[HSE06] ScAg8Zn2 in C2/m, (110) facet, 7.9 Å slab: mean density of states in a window of roughly ±0.2 eV centred on EF = 0.379 states/eV per atom
[r²SCAN] MnAu5Zn2 in Pbam, neutral Mn-on-Zn antisite, 32-atom cell, from the pure elements: E_form = -0.27 eV
[r2SCAN+D3(BJ)] Cd3ZnSe4 in P-43m, indium on the zinc site, 1/4 substitution (remark: doubtful: it includes the strain energy of another functional's geometry): substitutional energy = 1.06 eV
[vdW-DF-cx] NaTaBr6 in C2/m, nanosheet, number of layers: 1: conduction band minimum below the vacuum level = 4.93 eV
[r²SCAN] CoPtGe2 in P21/m, neutral Ge vacancy (6-fold site), 32-atom cell: mean density of states in a window of roughly ±0.4 eV centred on EF = 0.419 states/eV per atom
[SevenNet-0+D3(BJ) (machine-learned potential)] Na5HCl2F2 in C2/m: average volume per atom = 16.4 Å3/atom
[PBEsol] Sr2Pt2Pd2P3 in I-4m2, (100) facet, 8.3 Å slab: mean density of states in a window of roughly ±0.2 eV centred on EF = 0.503 states/eV per atom
[HSE06] Ca2ScBiO6 in P2_1/c, (010) facet, 8.6 Å slab: theoretical bandgap = 2.71 eV
[HSE06+D3(BJ)] Hf3TiBi4 in Pmmn, nanosheet, number of layers: 1: theoretical bandgap = 0.00 eV
[HISS] Th2N2Se in P-3m1, (11-20) facet, 8.0 Å slab: theoretical smallest direct gap = 2.793 eV
[r2SCAN+SOC] HfTi6SiC4 in P-6m2, zirconium on the titanium site (site 2 of 3), 1/24 substitution: mean density of states in a window of roughly ±0.4 eV centred on EF = 0.430 states/eV per atom
[r2SCAN+SOC] TiRhPtAu in I-4m2, (100) surface, 7.9 Å film: mean density of states in a window of roughly ±0.2 eV centred on EF = 0.666 states/eV per atom